Simulation summary

When AgHg$_{2}$BSe$_{4}$ (I$\bar{4}$2m) (elements: metals) is calculated with r2SCAN+rVV10, the minimum anti-site pair energy is 0.22 eV. When vacancy-ordered double perovskite Rb$_{2}$SnBr$_{6}$ (Fm$\bar{3}$m) is calculated with r2SCAN with spin-orbit coupling, the E$_{g}$ (r2SCAN+SOC) is 1.60 eV. We ran DFT-r2SCAN on a (001)-oriented surface of BaMnO$_{4}$ (Pnma) and found that its surface energy per unit area is 0.4 J m-2. We ran r2SCAN+U+rVV10 on SnVO$_{4}$ (I4$_{1}$md) and found that its enthalpy of formation is -2.2 eV per atom. We ran DFT-r2SCAN on Pb$_{16}$Zn$_{4}$Ti$_{4}$Nb$_{7}$AsO$_{48}$ (Cm) and found that its cell volume per atom is 14 Å3/atom. We ran r2SCAN+rVV10 on a neutral Ag-site vacancy (V$_{Ag}$) in chalcopyrite AgGaSe$_{2}$ and found that its vacancy-induced change in total magnetic moment is 0.00 μB. We ran r2SCAN+rVV10 on Ti$_{2}$ReOs (Fm$\bar{3}$m) and found that its enthalpy of formation is -0.6 eV per atom. When Cu15Al4Sn (P4/m) is calculated with DFT-r2SCAN, the bulk modulus B$_{0}$ is 147 GPa. When n = 2 Ruddlesden–Popper Sr$_{3}$Ti$_{2}$O$_{7}$ is calculated with HSE06 with spin-orbit coupling where it matters, at 300 K, the electron density-of-states effective mass (HSE06) is 1.41 m0. We ran r2SCAN, with faces that a learned potential relaxed and DFT didn't on La$_{5}$C$_{2}$Cl$_{9}$ (P$\bar{1}$) and found that its formation energy of a 5 nm nanoparticle from MLIP-relaxed slabs (no DFT relaxation) is -2.194 eV per atom. We ran optB86b-vdW on Pb$_{3}$Bi$_{2}$Se$_{6}$ (R$\bar{3}$m) and found that its crystallographic density D$_{x}$ is 7.86 g cm⁻³ and its energy relative to competing phases is 3 meV per atom. When cubic LaTiO3 (Pm-3m) is calculated with r2SCAN+rVV10, the bulk modulus B$_{0}$ is 205 GPa. We ran DFT-r2SCAN on the (107) surface of Ba3Au4Ga4 (Immm) and found that its electron work function is 3.1 eV. When a neutral N-site vacancy (V$_{N}$) in Ti$_{4}$N$_{5}$ (I4/m) (N-rich) is calculated with DFT-r2SCAN, the ΔE$_{f}$ is 1.5 eV. When MgZn7Se8 (F-43m) (start: r²SCAN) is calculated with GW (G₀W₀@r2SCAN), the calculated bandgap is 2.8 eV. When a (100)-oriented surface of PrNiSi$_{2}$ (Cmcm) (no spin) is calculated with DFT-PBEsol, the surface energy per unit area is 1.7 J m-2.